Computed values

compound	space group	theory	remark	energy relative to the composition-weighted average of Ca3NSb and Ba3NSb in their Pm-3m forms [meV/atom]
tetragonal Ca2BaNSb	P4/mmm	MACE-MPA-0+D3(BJ) (machine-learned potential)	doubtful: the cell and its end members may not have kept one structure	108.4